DFT results

SiGeC6 (P-4m2), 1 + 1 superlattice
functional: DFT-PBE
mean electronic relative permittivity: 7.370
long-wavelength refractive index (mean over directions): 2.715